First-principles data

transition-state theory on r²SCAN+rVV10 gives the reaction O-[C3H9Si]* + Mo(MeCp)(CO)2(NO) → O-Mo(CO)2(NO)* + [C3H9Si]MeCp (Mo(MeCp)(CO)2(NO) = dicarbonyl(methylcyclopentadienyl)(nitrosyl)molybdenum) at a full inhibitor layer of (dimethylamino)trimethylsilane (bound by SiMe3(NMe2) + H* → SiC3H9* + C2H7N; 2.8 per nm²), less one molecule per cell, on amorphous SiO₂ with 4.1 OH per 100 Å² of surface (A = 1.45 nm², P = 10 Pa) (remark: not checked against measurements; a higher saddle may lie on the way; an unconfirmed saddle; one patch of a glass that a learned potential made; the slab has a lower form; with estimated vibrations) a log10 of the net turnover frequency in s⁻¹ at 150 °C, neglecting competing reactions of -36.1, a log10 of the net turnover frequency in s⁻¹ at 250 °C, neglecting competing reactions of -29.4 and a log10 of the net turnover frequency in s⁻¹ at 350 °C, neglecting competing reactions of -24.9. transition-state theory on optB88-vdW//r²SCAN+rVV10 predicts that the reaction [C2H3O2]* + HfCp2Me2 → Me* + [C2H3O2]Hf(C5H5)2Me* (HfCp2Me2 = bis(cyclopentadienyl)dimethylhafnium) at a full inhibitor layer of acetic acid (bound by AcOH → C2H3O2* + ½ H2; 7.6 per nm²) on bare ruthenium(0001) (A = 1.57 nm², P = 10 Pa) (remark: not checked against measurements; from a constrained structure, not a true saddle; the final products' energy is unknown; with estimated vibrations) has a log10 of the net turnover frequency in s⁻¹ at 150 °C, neglecting competing reactions of -53.0, a log10 of the net turnover frequency in s⁻¹ at 250 °C, neglecting competing reactions of -43.6 and a log10 of the net turnover frequency in s⁻¹ at 350 °C, neglecting competing reactions of -37.1. transition-state theory on optB88-vdW//r²SCAN+rVV10 predicts that the reaction Hf(NO3)4 → HfN4O12* (with its ring open) at a full inhibitor layer of aniline (bound by aniline → C6H6N* + ½ H2; 2.7 per nm²), less one molecule per cell, on bare W(110) (1.48 nm² cell, gas at 10 Pa) (remark: not checked against measurements; an upper limit; other bonds change too; with estimated vibrations) has a log10 of the net turnover frequency in s⁻¹ at 150 °C, neglecting competing reactions of 4.1, a log10 of the net turnover frequency in s⁻¹ at 250 °C, neglecting competing reactions of 4.0 and a log10 of the net turnover frequency in s⁻¹ at 350 °C, neglecting competing reactions of 4.0. transition-state theory on rev-vdW-DF2//r²SCAN+rVV10 predicts that the reaction O-H* + ZrCp(NMe2)3 → O-Zr(C5H5)(NMe2)2* + HNMe2 (ZrCp(NMe2)3 = (cyclopentadienyl)tris(dimethylamido)zirconium) at a full inhibitor layer of aniline (bound by aniline + OH* → C6H6N* + H2O; 4.2 per nm²) on amorphous HfO₂ with 6.7 OH per 100 Å² of surface (A = 1.19 nm², P = 10 Pa) (remark: not checked against measurements; a surface atom is drawn up, over an unknown barrier; from a constrained structure, not a true saddle; one patch of a glass that a learned potential made; with estimated vibrations) has a log10 of the net turnover frequency in s⁻¹ at 150 °C, neglecting competing reactions of -23.2, a log10 of the net turnover frequency in s⁻¹ at 250 °C, neglecting competing reactions of -19.8 and a log10 of the net turnover frequency in s⁻¹ at 350 °C, neglecting competing reactions of -17.5. transition-state theory on r²SCAN+rVV10 gives the reaction [C11H19O2]* + Ru(tmm)(CO)3 → [C11H19O2]Ru(tmm)(CO)2* + CO (Ru(tmm)(CO)3 = tricarbonyl(trimethylenemethane)ruthenium) at a full inhibitor layer of 2,2,6,6-tetramethyl-3,5-heptanedione (enol) (bound by Hthd → C11H19O2* + ½ H2; 1.3 per nm²) on bare copper(111) (A = 1.48 nm², P = 10 Pa) (remark: not checked against measurements; from a constrained structure, not a true saddle; with estimated vibrations) a log10 of the net turnover frequency in s⁻¹ at 150 °C, neglecting competing reactions of -17.4, a log10 of the net turnover frequency in s⁻¹ at 250 °C, neglecting competing reactions of -14.3 and a log10 of the net turnover frequency in s⁻¹ at 350 °C, neglecting competing reactions of -12.1. transition-state theory on optB88-vdW//r²SCAN+rVV10 predicts that the reaction [C4H7O2]* + Ru(tmm)(CO)3 → [C4H7O2]Ru(tmm)(CO)2* + CO (Ru(tmm)(CO)3 = tricarbonyl(trimethylenemethane)ruthenium) at a full inhibitor layer of butanoic acid (bound by nPrCOOH → C4H7O2* + ½ H2; 5.6 per nm²), less one molecule per cell, on bare TiN(100) (1.78 nm² cell, gas at 10 Pa) (remark: not checked against measurements; from a constrained structure, not a true saddle; its electronic state is in doubt; the final products' energy is unknown; with estimated vibrations) has a log10 of the net turnover frequency in s⁻¹ at 150 °C, neglecting competing reactions of -50.7, a log10 of the net turnover frequency in s⁻¹ at 250 °C, neglecting competing reactions of -41.4 and a log10 of the net turnover frequency in s⁻¹ at 350 °C, neglecting competing reactions of -35.1.